When a parallel bilayer of MgCl2 on GaS in AbbA AbC stacking (sites lettered from the bottom, anions in capitals, strained to a common lattice) is calculated with r2SCAN+rVV10 (remark: not checked against measurements), the total energy with respect to AbbA BcA stacking is 51.15 meV per unit cell, the interlayer spacing d (between the facing atomic planes) is 3.757 Å and the change in electrostatic potential from the bottom vacuum to the top vacuum is 32.1 mV.